Computed values

With r²SCAN, we obtain for HgGeTeO6 (P312, No. 149) a dNN(Ge–O) of 1.90 Å, a dNN(Te–O) of 1.93 Å and a dNN(Hg–O) of 2.39 Å.
Calculations on BaLu2O4 (Fd-3m, No. 227) with r²SCAN shifted to the HSE06 gap yield a RI (long-wavelength limit) of 1.90, a high-frequency relative permittivity of 3.62, a real part of the complex refractive index at 589 nm of 1.93, an Abbe coefficient of 40, a lowest photon energy with direct absorption coefficient α_dir ≥ 1 μm⁻¹ of 4.95 eV and a computed absorption edge offset above Eg of 0.51 eV.
With r²SCAN, we obtain for Na3Mg2RhO6 (C2/m, No. 12) an energy above hull (E_hull) of 0.0 meV/atom, a cohesion energy of 4.35 eV atom⁻¹ and a ρ_calc of 4.13 g/cm³.
Calculations on Sr2Ni4GeSi (P-3m1, No. 164) with r²SCAN yield a lightness in the CIE L*a*b* color space of 73, a colour parameter a* of 0.00, a colour coordinate b* of -2 and a C* value in CIELAB color space of 2.
With r²SCAN, we obtain for NbAg2Zn3 (P4/mmm, No. 123) a D(EF) of 0.38 per eV per atom.
With r²SCAN+U, we obtain for CaMo2O4 (Fd-3m) a Vzz(Ca) of -1.48 ×10²¹ V/m², an EFG asymmetry (Ca) of 0.53, an absolute value of eQV_zz/h at the calcium nucleus of 1.46 MHz, a highest-frequency Ca NQR line of 0.305 MHz, a Vzz(Mo) of -3.97 ×10²¹ V/m² and an EFG asymmetry (Mo) of 0.30.
With HSE, we obtain for C12H10CuN6S2 (C2/c, No. 15) a size of the largest magnetic moment inside any copper atomic sphere of 0.72 μ_B.
With r²SCAN, we obtain for LaRh2GaSn (P4/nmm, No. 129) an interband imaginary permittivity ε″ at 0.5 eV of 65, an interband imaginary permittivity ε″ at 0.75 eV of 46, an interband imaginary permittivity ε″ at 1 eV of 30, an interband imaginary permittivity ε″ at 1.25 eV of 23, an interband imaginary permittivity ε″ at 1.5 eV of 15 and an interband imaginary permittivity ε″ at 2 eV of 19.
Calculations on Hf3Zn2In (P4/mmm, No. 123) with r²SCAN yield a 11 component of the elastic stiffness tensor in Voigt notation of 156 GPa, a 12 component of the elastic stiffness tensor in Voigt notation of 90.6 GPa, a 13 component of the elastic stiffness tensor in Voigt notation of 96.7 GPa, a 33 component of the elastic stiffness tensor in Voigt notation of 139 GPa, a 44 component of the elastic stiffness tensor in Voigt notation of 76.3 GPa and a 66 component of the elastic stiffness tensor in Voigt notation of 53.1 GPa.
With r²SCAN, we obtain for Tl2ScF5 (C2/c) a per-atom electron population of the occupied Tl(6s) states of 1.8, a band center ε_6s − E_VBM of occupied Tl states of -1.89 eV, a per-atom electron population of the occupied Tl(6p) states of 0.5, a band center ε_6p − E_VBM of occupied Tl states of -2.94 eV, a per-atom electron population of the occupied Sc(3d) states of 1.0 and a band center ε_3d − E_VBM of occupied Sc states of -3.52 eV.
With r²SCAN, we obtain for ScMg2Ir2 (Cmmm, No. 65) a plasma frequency of 5.07 eV, a Fermi-surface rms average of vF of 7.71 ×10⁵ m/s, an interconnect figure of merit ρλ of 15.9 ×10⁻¹⁶ Ω m², a plasma frequency along the direction where it is lowest of 4.46 eV, a Drude plasma energy (maximum over directions) of 6.11 eV and a ρ × λ (best axis) of 11.8 ×10⁻¹⁶ Ω m².
Calculations on MoGeSi (P4/nmm, No. 129) with r²SCAN yield an interband imaginary permittivity ε″ at 3 eV of 28 and an interband imaginary permittivity ε″ at 5 eV of 18.
Calculations on Y2ZrIr2In3 (Amm2, No. 38) with r²SCAN yield a formation energy per atom of -0.73 eV atom⁻¹.
Calculations on Ba2PdPaO6 (P4/mmm, No. 123) with r²SCAN yield a plasma frequency of 3.08 eV, a Fermi-surface rms average of vF of 8.53 ×10⁵ m/s, an interconnect figure of merit ρλ of 45.7 ×10⁻¹⁶ Ω m², a plasma frequency along the direction where it is lowest of 0.61 eV, a Drude plasma energy (maximum over directions) of 3.75 eV and a ρ × λ (best axis) of 31.4 ×10⁻¹⁶ Ω m².
With r²SCAN, we obtain for Ca3Au2Ge3 (Cmcm) a density of states at the Fermi energy including spin-orbit interaction of 0.34 per eV per atom.
Calculations on CeBi2MnO6 (R3, No. 146) with r²SCAN+U yield a formation energy per atom of -2.10 eV atom⁻¹.
Calculations on V2MnGe (Ama2, No. 40) with r²SCAN yield a per-atom electron population of the occupied V(3d) states of 4.0, a band center ε_3d − EF of occupied V states of -1.87 eV, a per-atom electron population of the occupied Mn(3d) states of 5.9, a band center ε_3d − EF of occupied Mn states of -2.43 eV, a per-atom electron population of the occupied Ge(4s) states of 1.4 and a band center ε_4s − EF of occupied Ge states of -9.97 eV.
With r²SCAN, we obtain for PdCuAs (I4mm, No. 107) a formation energy per atom of -0.11 eV atom⁻¹.
Calculations on LaSc2O4 (Fd-3m, No. 227) with r²SCAN yield a plasma frequency of 3.01 eV, a Fermi-surface rms average of vF of 3.42 ×10⁵ m/s and an interconnect figure of merit ρλ of 18.8 ×10⁻¹⁶ Ω m².
With r²SCAN+U, we obtain for Na3NiPd3O8 (C2/m, No. 12) a net spin moment of 0.00 μB per atom.
Calculations on Tl2La2PaS6 (C2/m, No. 12) with r²SCAN+rVV10 yield an effective mass of electrons of 3.30 m_0.
With r²SCAN, we obtain for Rb3LaAc2O6 (C2/m, No. 12) a 46 component of the elastic stiffness tensor in Voigt notation of 0.6 GPa.
Calculations on LaPtGe (P-6m2, No. 187) with r²SCAN yield a reflectance dip wavelength of 500 nm and a reflectance at the local minimum of the reflection spectrum of 28 %.
With r²SCAN, we obtain for Ba2IrZn3Sn4 (P-4m2, No. 115) a volume of 25.0 Å3/atom.